DFT results

r²SCAN run on cubic Rh₂CuGe (space group Fm3̄m), Nᵢ[0], 32-atom supercell, elemental reference states finished: formation energy = 3.14 eV